PBEsol predicts that MnP-type PdGe (No. 62) (under biaxial strain of +2% in the (010) plane) has a density of states within about 0.2 eV of the Fermi level of 0.300 states/eV per atom, an energy relative to the unstrained cell of 2.624 meV/atom and a mean in-plane stress, positive in tension of 1.158 GPa. rev-vdW-DF2 gives NbSn2S3Se3 (No. 156) (under an applied pressure of 0.5 GPa) a density of states within about 0.2 eV of the Fermi level of 0.268 states/eV per atom. GFN1-xTB (tight binding) gives NbMoSe2S2 (No. 156) (-1.5% [1-100] uniaxial strain, lateral dimensions fixed) a density of states within about 0.2 eV of the Fermi level of 0.766 states/eV per atom, an energy relative to the unstrained cell of 1.380 meV/atom and a uniaxial stress, positive in tension of -1.827 GPa. TPSS gives Bi3As5 (No. 160) (remark: doubtful) a density of states within about 0.2 eV of the Fermi level of 0.072 states/eV per atom.